Computed values

crystal	symmetry	functional	B0 [GPa]
K1 Nb1 O2	P63/mmc	DFT (LDA)	169